{"compound": "Sr2NiSi", "space_group": "P6_3/mmc", "method": "r2SCAN", "magnetic moment [Bohr magnetons per atom]": 0.00}
{"compound": "AgBS2", "space_group": "I-42d", "method": "r2SCAN", "magnetic moment [Bohr magnetons per atom]": 0.00}
{"compound": "BiF3", "space_group": "R-3", "method": "HSE06+D3", "magnetic moment [Bohr magnetons per atom]": 0.00}
{"compound": "K3Te7", "space_group": "Cmmm", "method": "PBEsol", "magnetic moment [Bohr magnetons per atom]": 0.00}